compound, space group, case, theory, remark, result
AlBNP, Pmm2, -, DFT-PBEsol, -, density of states within about 0.4 eV of the Fermi energy 0.178 states/eV per atom
CoO₅Zn₄, Immm, -, DFT (LDA), doubtful, density of states within about 0.4 eV of the Fermi energy 0.344 states/eV per atom; spin polarization P close to the Fermi level -90.04 %
Hf₂IrSi₄Ti, Pm, -, vdW-DF2, -, density of states within about 0.4 eV of the Fermi energy 0.476 states/eV per atom
hexagonal CW, -, "tantalum on the tungsten site, 1/18 substitution", DFT-PBEsol, -, density of states within about 0.4 eV of the Fermi energy 0.192 states/eV per atom
NiSeTe, P3m1, -, optB88-vdW, -, density of states within about 0.4 eV of the Fermi energy 0.473 states/eV per atom
ordered Sn₀.₅Ge₀.₂₅Si₀.₂₅, R3m, -, SCAN, -, density of states within about 0.4 eV of the Fermi energy 0.181 states/eV per atom
Hf3Cu4Ge2, P-62m, "neutral Hf vacancy, 27-atom cell", DFT (LDA), -, density of states within about 0.4 eV of the Fermi energy 0.413 states/eV per atom
ordered Ta₀.₅Nb₀.₅N, Pmc2₁, "titanium on the tantalum site, 25% Ti doping", LAK, -, density of states within about 0.4 eV of the Fermi energy 0.323 states/eV per atom
CoTe, P63/mmc, "Fe substituting for Co, 25% Fe", AM05, "doubtful: the average over energy may be far from the value at the Fermi level itself, and can even change the other way", density of states within about 0.4 eV of the Fermi energy 0.909 states/eV per atom
hexagonal close-packed Ti, -, "substitutional vanadium dopant, 1/36 substitution", DFT-PBEsol, -, density of states within about 0.4 eV of the Fermi energy 1.241 states/eV per atom
BF₄InTe, F4̄3m, "bromine on the tellurium site, 1/4 substitution", DFT-PBE, "doubtful: the average over energy may be far from the value at the Fermi level itself, and can even change the other way", density of states within about 0.4 eV of the Fermi energy 0.138 states/eV per atom
NbSe₂, -, 2D sheet, DFT-r2SCAN, doubtful, density of states within about 0.4 eV of the Fermi energy 0.689 states/eV per atom
Ta2CuS4, P3m1, -, PBE+D3(BJ), doubtful, density of states within about 0.4 eV of the Fermi energy 0.341 states/eV per atom
ordered Hf₀.₂₅Zr₀.₂₅Ti₀.₅Se₂, P2/m, "phosphorus on the selenium site (site 3 of 4), 1/16 substitution", DFT (LDA), -, density of states within about 0.4 eV of the Fermi energy 0.303 states/eV per atom
P₂Zr, Pnma, "niobium on the zirconium site, 1/8 substitution", TPSS, -, density of states within about 0.4 eV of the Fermi energy 0.233 states/eV per atom
CoRh, P6̄m2, -, DFT-PBEsol, -, density of states within about 0.4 eV of the Fermi energy 1.232 states/eV per atom; spin polarization P close to the Fermi level -6.60 %; largest single-site spin moment (m_max) 1.880 μ_B
AlMgMo₄, C2/m, -, r²SCAN+rVV10, -, density of states within about 0.4 eV of the Fermi energy 0.702 states/eV per atom
YbScSi2, Amm2, under +0.75% of biaxial strain in the (100) plane (on the ordered crystal's own axes), DFT-PBEsol, -, density of states within about 0.4 eV of the Fermi energy 1.486 states/eV per atom
C15 Rh₂Y, -, -, LAK, -, density of states within about 0.4 eV of the Fermi energy 0.638 states/eV per atom
ordered Hf₀.₁₂₅Zr₀.₈₇₅N, C2/m, "neutral vacant zirconium site (site 1 of 4), cell size N_atoms = 32", DFT-PBE, -, density of states within about 0.4 eV of the Fermi energy 0.278 states/eV per atom
GeNa₆Se, P6̄m2, "neutral vacant sodium site (9-fold site), cell size N_atoms = 24", DFT-PBEsol, -, density of states within about 0.4 eV of the Fermi energy 0.304 states/eV per atom
NbS₇SeW₃, Pm, "neutral vacant sulfur site (site 7 of 7), cell size N_atoms = 24", optB88-vdW, -, density of states within about 0.4 eV of the Fermi energy 0.212 states/eV per atom
B₅GaN₅P, P3m1, "neutral vacant nitrogen site (site 1 of 5), cell size N_atoms = 48", r²SCAN+rVV10, -, density of states within about 0.4 eV of the Fermi energy 0.045 states/eV per atom
Ga2BiSb, P4mm, -, DFT-PBE, -, density of states within about 0.4 eV of the Fermi energy 0.359 states/eV per atom; GaBi–GaSb mixing energy (P4/nmm endmembers as reference) 1.523 meV/atom
TaSn3Se8, -, sheet, DFT-r2SCAN, -, density of states within about 0.4 eV of the Fermi energy 0.250 states/eV per atom
Nb₂O₈TaTi, Pm, -, DFT-r2SCAN, -, density of states within about 0.4 eV of the Fermi energy 0.482 states/eV per atom
Ba₂FeMnO₆, P4/mmm, "fluorine on the oxygen site (next to 2 Mn), 8.33% F doping", DFT-PBE, -, density of states within about 0.4 eV of the Fermi energy 0.276 states/eV per atom; spin polarization P close to the Fermi level 29.22 %; M_tot per cell 14.46 μ_B; largest single-site spin moment (m_max) 3.092 μ_B
Fe3Pt3Sb2As, P-6, -, DFT-PBEsol, -, density of states within about 0.4 eV of the Fermi energy 1.087 states/eV per atom; spin polarization P close to the Fermi level -59.29 %; largest single-site spin moment (m_max) 2.603 μ_B
AgAlTe2, R-3m, "Sb substituting for Te, 1 in 14", PBEsol+D3(BJ), -, density of states within about 0.4 eV of the Fermi energy 0.376 states/eV per atom
CGe₃Si₄, Amm2, "neutral carbon-on-silicon antisite defect (next to 2 C), cell size N_atoms = 32", GFN1-xTB (tight binding), -, density of states within about 0.4 eV of the Fermi energy 0.350 states/eV per atom
Hf₅N₅O₂, C2/m, "vanadium on the hafnium site (next to 4 N and 2 O), 1/15 substitution", DFT-PBE, -, density of states within about 0.4 eV of the Fermi energy 0.144 states/eV per atom; spin polarization P close to the Fermi level 35.99 %; M_tot per cell 1.772 μ_B
PdTeSe, P3m1, "I substituting for Se, 1 in 9", vdW-DF-cx, -, density of states within about 0.4 eV of the Fermi energy 0.451 states/eV per atom